DFT results

[GGA-PBEsol] SnTe, 2D form, uniaxial strain of +1.5% in the sheet plane, transverse to the shortest primitive vector: strain-induced change in total energy = 1.174 meV/atom, in-plane uniaxial stress (+ tensile, − compressive) = 0.503 N/m
[PET-OMAD-S (machine-learned potential)] Si₂Zr [Fddd], +3% (001) biaxial strain: strain-induced change in total energy = 20.10 meV/atom, average in-plane normal stress (+ tensile, − compressive) = 6.279 GPa
[EAM (force field)] Fe₂Ni₃PdPt₂ [Pmm2], ε_[001] = -1.5%, uniaxial: strain-induced change in total energy = 0.676 meV/atom, uniaxial stress (tension positive) = -1.167 GPa
[PET-OMAD-S (machine-learned potential)] ordered Si₀.₁₂₅Ge₀.₈₇₅ [P3m1], ε_[0001] = -4.5%, uniaxial: strain-induced change in total energy = 19.27 meV/atom, uniaxial stress (tension positive) = -6.083 GPa